With a mean-field microkinetic model on r2SCAN+rVV10//rev-vdW-DF2 (worse than guessing on published processes), we obtain for the Mo(C6H6)2/CH3CH2OH thermal ALD process for Mo on Mo(110) (doses: 10 Pa for 2 s then 100 Pa for 10 s, with 5 s purges) (remark: this model missed its lab check; the model has no sink for the precursor's carbon, so any that stays limits growth; no growth of Mo, with solid C favoured; that may be false, as this functional puts deposition too far uphill; may be a numerical spike) a net number of Mo atoms deposited per unit area per cycle at 400 °C of 0.00 atoms/nm².